When NaMgBO3 in C2/c, monoclinic is calculated with r2SCAN meta-GGA, the formation energy per atom is -2.62 eV/atom.